DFT results

When La2ScTe (R-3m) is calculated with DFT-PBEsol, the N(E) within ~0.2 eV of E_F is 1.298 states/eV per atom, the ⟨v_F⟩ is 2.138 10⁵ m/s, the VRH shear modulus G is 17.50 GPa, the polycrystalline Young's modulus (Hill) is 45.84 GPa, the elastic stiffness c11 is 66.70 GPa and the elastic stiffness c12 is 18.46 GPa.
We ran SCAN+rVV10 on CuNb2Sb3 (P-4m2) and found that its N(E) within ~0.2 eV of E_F is 0.528 states/eV per atom.
We ran SOGGA on Nb3FeCu (Fmmm) (lattice fixed to that of Zr3FeCu) and found that its N(E) within ~0.2 eV of E_F is 1.295 states/eV per atom.
We ran HSEsol on Sr4CaHg (P4/mmm) and found that its N(E) within ~0.2 eV of E_F is 0.920 states/eV per atom, its VRH shear modulus G is 8.06 GPa, its polycrystalline Young's modulus (Hill) is 20.76 GPa, its elastic stiffness c11 is 29.21 GPa, its elastic stiffness c12 is 8.43 GPa and its elastic stiffness c13 is 12.89 GPa.
When VNb2S3Se3 (P3m1) (on the lattice of TaNb2S3Se3) is calculated with r2SCAN+D3(BJ), the N(E) within ~0.2 eV of E_F is 0.607 states/eV per atom, the spin polarisation in the vicinity of the Fermi level is 30.18 % and the largest local spin magnetic moment μ_spin is 1.352 μ_B.
When NbPtSTe3 (P3m1) is calculated with LDA (VWN), the N(E) within ~0.2 eV of E_F is 0.755 states/eV per atom.
When Ti2TaCo (I4/mmm) is calculated with DFT-PBEsol, the N(E) within ~0.2 eV of E_F is 0.895 states/eV per atom.
We ran N12-SX on Sn3SSe3Te2 (P3m1) and found that its N(E) within ~0.2 eV of E_F is 0.135 states/eV per atom.
We ran DFT (LDA) on TiNi3 (Fm-3m) and found that its N(E) within ~0.2 eV of E_F is 0.787 states/eV per atom and its ⟨v_F⟩ is 2.699 10⁵ m/s.
When TiPt6Sn (P4/mmm) is calculated with DFT-PBEsol, the N(E) within ~0.2 eV of E_F is 0.336 states/eV per atom, the VRH shear modulus G is 85.00 GPa, the polycrystalline Young's modulus (Hill) is 228.4 GPa, the elastic stiffness c11 is 338.8 GPa, the elastic stiffness c12 is 202.3 GPa and the elastic stiffness c13 is 196.0 GPa.
When IrNiCu2 (C2/m) ((100) plane strained biaxially by +1%) is calculated with HSE12s+SOC, the N(E) within ~0.2 eV of E_F is 0.352 states/eV per atom and the ⟨v_F⟩ is 5.311 10⁵ m/s.
We ran DFT-r2SCAN on La2Au2CuPt3 (Cm) and found that its N(E) within ~0.2 eV of E_F is 0.300 states/eV per atom.